First-principles data

In4AlPSb4 [R3m, no. 160] was studied in PET-OMat-S (machine-learned potential), where its elastic stiffness coefficient c44 equals 17.93 GPa, its ν (Hill average) equals 0.297, its empirically predicted hardness HV equals 2.920 GPa, its aggregate compressional wave velocity VP equals 3.651 km/s, its S-wave velocity of the polycrystalline material equals 1.960 km/s and its θD from elastic constants equals 202.9 K. VSnPtSe6 [Cm, no. 8] (spins ferromagnetic) was studied in mBEEF, where its net spin moment equals 0.16 Bohr magnetons per atom. Within PBEsol, Y2Pt2Co [Immm, no. 71] (at 15 GPa) is found to have a unit cell dimension a of 4.146 Å, a b-axis length of 5.259 Å, a length of lattice vector c of 8.020 Å, a mass per unit volume of 11.90 g/cc, a mean nearest-neighbour distance of 2.587 Å and a mean distance between the platinum site and the 10 closest atoms of 2.738 Å. Within r2SCAN, CsInBr3 [R-3] is found to have a formation enthalpy of -1.54 eV atom⁻¹. Sb2B3N5 [I-4m2, no. 119] was studied in PBEsol, where its volume equals 9.3 Å^3/atom. NiAgPd2In2 [P3m1] (-2% biaxial strain in the (11-20) plane) was studied in r2SCAN, where its unit cell dimension a equals 4.446 Å, its length of lattice vector c equals 5.456 Å, its mass per unit volume equals 10.62 g/cc, its mean nearest-neighbour distance equals 2.649 Å, its distance from silver to the closest atom in its first coordination shell equals 2.687 Å and its longest Ag–X distance (X = first-shell neighbor) equals 3.155 Å. Within PBEsol, MoRh3Al2 [P4/mmm, no. 123] (-1.5% uniaxial strain along [001]) (remark: doubtful: the average over energy may be far from the value at the Fermi level itself, and can even change the other way) is found to have a D(E) averaged from about 0.2 eV below to about 0.2 eV above EF of 0.343 states/eV per atom. PdCo2Pt5Ni2 [P2/m, no. 10] (-2% uniaxial strain along [100]) was studied in PBEsol, where its net spin moment equals 0.70 Bohr magnetons per atom.